formula; space group; method; remark; result
LaMg4Sc5; P4/mmm, tetragonal; r²SCAN; -; "average atomic basin volume of lanthanum from Bader analysis 34.2 Å³; average atomic basin volume of scandium from Bader analysis 20.2 Å³; average atomic basin volume of magnesium from Bader analysis 28.3 Å³"
Hf5RuRh4; P4/mmm; r²SCAN; -; calculated energy gap including spin-orbit interaction 0.00 eV
FeIrP2Sr; I-4m2, tetragonal; r²SCAN; -; "unscreened plasma frequency 2.21 eV; Fermi velocity v_F (rms) 2.10 ×10⁵ m/s; ρ_0 × λ 23.7 ×10⁻¹⁶ Ω m²; smallest intraband plasma frequency 2.02 eV; maximum Drude plasma frequency 2.29 eV; ρ × λ (best axis) 22.1 ×10⁻¹⁶ Ω m²"
CrRh6V; P4/mmm, tetragonal; r²SCAN; -; "V-3d N(E_F) per eV per V atom 1.29; Cr-3d N(E_F) per eV per Cr atom 1.26; Rh-4d N(E_F) per eV per Rh atom 0.77"
Au3Cu4Pd2; C2/m, monoclinic; r²SCAN; -; "Pd-4d N(E_F) per eV per Pd atom 0.29; Cu-3d N(E_F) per eV per Cu atom 0.12; Au-5d N(E_F) per eV per Au atom 0.093"
PrMoO4Cl; P21/c; HSE06; 4f levels left out; calculated minimum direct band gap 4.04 eV
AgGaGe2Se6; Cc; r²SCAN+rVV10; -; "B/G 2.01; longitudinal wave velocity 3.08 km s⁻¹; shear sound velocity 1.68 km s⁻¹; Debye velocity 1.88 km s⁻¹; Θ_D 188 K; theoretical minimum κ_L 0.41 W/(m·K)"
potassium lanthanum sulfide; R-3m, rhombohedral; r²SCAN+rVV10; -; "per-atom electron population of the occupied K(3p) states 6.0; mean energy of the filled potassium 3p states measured from the valence band edge -12.36 eV; per-atom electron population of the occupied La(5d) states 1.7; per-atom electron population of the occupied La(4f) states 0.2; mean energy of the filled lanthanum 4f states measured from the valence band edge -0.52 eV; per-atom electron population of the occupied S(3p) states 4.9"
Ca2In3MgPt2; Cm, monoclinic; r²SCAN; -; Fermi-level DOS including spin-orbit effects 0.44 per eV per atom
Se2Tb2Te; Immm, orthorhombic; HSE06; 4f levels left out; "calculated minimum direct band gap 2.49 eV; calculated energy gap including spin-orbit interaction 1.86 eV; calculated lowest direct energy gap with spin–orbit effects 2.41 eV"
MgMnO10Si4; P4/ncc, tetragonal; r²SCAN+U; -; "mean Bader effective charge Q_B of Mg 1.78 e; mean Bader effective charge Q_B of Mn 1.57 e; mean Bader effective charge Q_B of Si 3.35 e; mean Bader effective charge Q_B of O -1.68 e"
Cl2CuRb; R-3m, rhombohedral; r²SCAN+rVV10; -; ΔH_f -1.35 eV per atom